Computed values

compound  space group  system  functional  remark  result
HfSiO4  I41/amd  Sb on Hf's site, charge -2, spin 1/2, about D2d symmetry, nucleus: O with 1 Si at 1.61 Å, 1 Hf at 2.13 Å and 1 Sb at 2.25 Å, 2.25 Å from the atom with the most spin, mean of 4 alike  r²SCAN on HSE06 geometries  this charge is never the stable one  ¹⁷O quadrupolar coupling constant CQ -2.86 MHz; net spin within the atom's Voronoi cell 0.018 electrons
α-Al2O3  R-3c  Re on Al's site, charge +2, spin 1, about C1 symmetry, nucleus: O with 1 Re at 1.90 Å and 3 Al at 1.90 to 2.11 Å, 1.9 Å from the atom with the most spin  PBEsol on HSE06 geometries  the sign means little, as η is near 1  ¹⁷O quadrupolar coupling constant CQ 2.59 MHz
ferroelectric orthorhombic HfO₂  -  substitutional aluminum on the hafnium site complexed with an oxygen vacancy, charge 0, spin 1/2, on the O site with 4 Hf at a mean 2.18 Å, about C1 symmetry, nucleus: O with 4 Hf at 2.12 to 2.32 Å, 4.12 Å from the atom with the most spin  DD-PBE0 on HSE06 geometries  the electron may be partly the host's own; the sign means little, as η is near 1  ¹⁷O quadrupolar coupling constant CQ -1.16 MHz
cubic Y₂O₃  -  oxygen–yttrium divacancy, charge -2, spin 1/2, on the Y site with 6 O at a mean 2.28 Å, about C1 symmetry, nucleus: O with 4 Y at 2.23 to 2.38 Å, 2.25 Å from the atom with the most spin  r²SCAN on HSE06 geometries  the sign means little, as η is near 1  ¹⁷O quadrupolar coupling constant CQ -0.87 MHz
HfZrO4  Pc  Ga on Hf's site next to N on O's site, polar orthorhombic phase, Hf and Zr in alternate (001) planes, charge -1, spin 1/2, on the O site with 2 Hf and 1 Zr at a mean 2.11 Å, about C1 symmetry, nucleus: O with 2 Hf at 2.03 to 2.16 Å and 1 Zr at 2.16 Å, 2.68 Å from the atom with the most spin  r²SCAN on HSE06 geometries  this charge is never the stable one  ¹⁷O quadrupolar coupling constant CQ 1.45 MHz; net spin within the atom's Voronoi cell 0.049 electrons
hexagonal La₂O₃  -  substitutional aluminum on the lanthanum site complexed with an oxygen vacancy, charge +1, spin 1/2, on the O site with 6 La at a mean 2.73 Å, about Cs symmetry, nucleus: O with 1 Al at 1.80 Å and 3 La at 2.52 to 2.68 Å, 5.4 Å from the atom with the most spin, mean of 2 alike  r²SCAN on HSE06 geometries  -  ¹⁷O quadrupolar coupling constant CQ -1.46 MHz; net spin within the atom's Voronoi cell 0.039 electrons
beta-Ga2O3  C2/m  Al on Ga's site next to Be on Ga's site, charge 0, spin 1/2, on the Ga site with 4 O at a mean 1.84 Å and the Ga site with 6 O at a mean 2.00 Å, about C1 symmetry, nucleus: O with 1 Be at 1.60 Å and 2 Ga at 1.83 to 1.94 Å, 2.7 Å from the atom with the most spin, the higher in isotropic coupling's size of 2 such  r²SCAN on HSE06 geometries  -  ¹⁷O quadrupolar coupling constant CQ 5.10 MHz; net spin within the atom's Voronoi cell 0.040 electrons
baddeleyite (ZrO₂)  -  substitutional gallium on the zirconium site complexed with substitutional niobium on the zirconium site, charge -1, spin 1/2, about C1 symmetry, nucleus: O with 1 Nb at 2.00 Å and 2 Zr at 2.10 to 2.14 Å, 2.0 Å from the atom with the most spin  PBEsol on HSE06 geometries  the sign means little, as η is near 1  ¹⁷O quadrupolar coupling constant CQ -1.23 MHz
MgO  -  substitutional nitrogen on the oxygen site complexed with substitutional sodium on the magnesium site, charge -1, spin 1/2, about C4v symmetry, nucleus: O with 5 Mg at 2.00 to 2.09 Å and 1 Na at 2.22 Å, 3.11 Å from the atom with the most spin, mean of 4 alike  r²SCAN on HSE06 geometries  -  ¹⁷O quadrupolar coupling constant CQ 1.25 MHz; net spin within the atom's Voronoi cell 0.012 electrons
ZnO  -  substitutional silver on the zinc site complexed with a zinc vacancy, charge +1, spin 1, about C1 symmetry, nucleus: O with 3 Zn at 1.97 to 1.99 Å and 1 Ag at 2.25 Å, 6.25 Å from the atom with the most spin  r²SCAN on HSE06 geometries  the ground state is unsure  ¹⁷O quadrupolar coupling constant CQ -3.10 MHz; net spin within the atom's Voronoi cell 0.015 electrons
tetragonal GeO₂  -  substitutional tungsten on the germanium site, charge +1, spin 1/2, about D2h symmetry, nucleus: O with 1 W at 1.92 Å and 2 Ge at 1.92 Å, 1.92 Å from the atom with the most spin, mean of 2 alike  r²SCAN on HSE06 geometries  -  ¹⁷O quadrupolar coupling constant CQ 4.62 MHz; net spin within the atom's Voronoi cell -0.001 electrons